DFT results

1. reaction Al(CH3CH(CH3)O)(N(CH3)2)* → Al(CH3CH(CH3)O)* + N(CH3)2* on Al-terminated Al3Ti(110): harmonic transition-state theory on r2SCAN+rVV10//rev-vdW-DF2 (remark: the same calculation in rev-vdW-DF2 missed its lab check on barriers) log₁₀ of the forward rate constant kf (s⁻¹) at 200 °C 1.6, log₁₀ of the forward rate constant kf (s⁻¹) at 300 °C 3.8, log₁₀ of the forward rate constant kf (s⁻¹) at 400 °C 5.3, lg(k_rev/s⁻¹) at 300 °C, site-normalised, unit coverages 8.1